DFT results

r²SCAN predicts that the (10-11) surface of Zr2InN (space group R-3m) (ending in half a plane of N over Zr) has a mean of the two principal surface stresses (tension positive) of 0.8 N/m.
r2SCAN+rVV10 gives the (100) surface of zinc-blende indium phosphide (outermost layer a half-occupied layer of In, subsurface P) a mean of the two principal surface stresses (tension positive) of 0.2 N/m.
r²SCAN predicts that the (01-12) surface of Nb2O3F3 (space group R-3m) (outermost layer a half-occupied layer of OF, subsurface Nb) has a mean of the two principal surface stresses (tension positive) of 0.5 N/m.
r²SCAN gives the (001) surface of Sc5AsS4 (space group Immm) (ending in half a plane of ScAs over ScS) a mean of the two principal surface stresses (tension positive) of 1.5 N/m.
r²SCAN gives the (01-11) surface of Ni-Ga compound Ni2Ga3 (space group P-3m1) (outermost layer Ga, subsurface Ni) a mean of the two principal surface stresses (tension positive) of 1.2 N/m.
r²SCAN predicts that the (110) surface of Heusler AlPd2Sc (space group Fm-3m) (outermost layer AlPd2Sc, subsurface AlPd2Sc) has a mean of the two principal surface stresses (tension positive) of 2.2 N/m.
r²SCAN predicts that the (001) surface of β-MoGe2 (space group I4/mmm) (ending in Ge over Mo) has a mean of the two principal surface stresses (tension positive) of 1.5 N/m.
r²SCAN predicts that the (111) surface of hafnium tantalum nitride (Hf3TaN) (space group Pm-3m) (outermost layer a half-occupied layer of N, subsurface Hf3Ta) has a mean of the two principal surface stresses (tension positive) of 0.6 N/m.
r²SCAN predicts that the (001) surface of lanthanum cobalt germanide (LaCoGe2) (space group Cmcm) (outermost layer LaCoGe2, subsurface LaCoGe2) has a mean of the two principal surface stresses (tension positive) of 1.7 N/m.
r²SCAN predicts that the (10-10) surface of CuGd3SiS7 (space group P6_3) (outermost layer S, subsurface S and Gd) has a mean of the two principal surface stresses (tension positive) of 0.9 N/m.
r²SCAN predicts that the (110) surface of TbCu4In (space group F-43m) (ending in half a plane of Cu over TbCu2In) has a mean of the two principal surface stresses (tension positive) of 1.4 N/m.
r²SCAN gives the (011) surface of Ca-Au compound CaAu2 (space group Imma) (outermost layer CaAu, subsurface Au) a mean of the two principal surface stresses (tension positive) of 0.1 N/m.
r²SCAN predicts that the (0001) surface of zirconium iron germanide (ZrFe6Ge4) (space group R-3m) (outermost layer Ge, subsurface 3 Fe) has a mean of the two principal surface stresses (tension positive) of 3.2 N/m.
r2SCAN+rVV10 gives the (010) surface of ScPSe2S2 (space group P-1) (outermost layer Se, subsurface S) a mean of the two principal surface stresses (tension positive) of 0.3 N/m.
r²SCAN gives the (001) surface of ScMgNi (space group Cmcm) (ending in ScMgNi over ScMgNi) a mean of the two principal surface stresses (tension positive) of 1.4 N/m.
r2SCAN+rVV10 predicts that the (10-12) surface of barium calcium selenide (BaCa2Se3) (space group P-3m1) (outermost layer BaCa2Se3, subsurface BaCa2Se3) has a mean of the two principal surface stresses (tension positive) of 0.9 N/m.
r²SCAN gives the (11-20) surface of strontium iridium oxide (Sr4IrO6) (space group R-3c) (outermost layer 2 Sr, subsurface 2 O) a mean of the two principal surface stresses (tension positive) of 0.1 N/m.
r²SCAN predicts that the (001) surface of Fe2Co3Ni2 (space group C2/m) (ending in Co over Ni) has a mean of the two principal surface stresses (tension positive) of 1.7 N/m.
r²SCAN predicts that the (001) surface of Ba-In compound Ba2In (space group Pnma) (outermost layer Ba, subsurface In) has a mean of the two principal surface stresses (tension positive) of 0.3 N/m.
r²SCAN predicts that the (10-1) surface of palladium gold selenide (PdAuSe4) (space group P2/m) (outermost layer a half-occupied layer of Pd, subsurface Se) has a mean of the two principal surface stresses (tension positive) of -0.3 N/m.
r²SCAN gives the (110) surface of Ba-Sn compound Ba3Sn5 (space group Cmcm) (outermost layer Sn, subsurface Ba) a mean of the two principal surface stresses (tension positive) of 0.1 N/m.
r²SCAN gives the (100) surface of V4SiSb2 (space group I4/mcm) (outermost layer V, subsurface Sb) a mean of the two principal surface stresses (tension positive) of 1.2 N/m.
r²SCAN predicts that the (102) surface of La-Pd-Ga compound LaPdGa6 (space group P4/mmm) (outermost layer Ga, subsurface Ga and Ga) has a mean of the two principal surface stresses (tension positive) of 1.2 N/m.
r²SCAN predicts that the (20-1) surface of yttrium iridium silicide (Y2IrSi2) (space group C2/m) (outermost layer Y, subsurface YSi) has a mean of the two principal surface stresses (tension positive) of 1.8 N/m.